First-principles data

Calculations on orthorhombic Ti$_{5}$Ru (space group Cmmm) with MACE-MPA-0 (machine-learned potential) yield a formation energy of -0.3 eV per atom.
Calculations on rhombohedral ordered BiGaS$_{0.5}$Te$_{2.5}$ (space group R3m) with r2SCAN+SOC (remark: doubtful: it includes the strain energy of another functional's geometry) yield a formation energy of -0.2 eV per atom.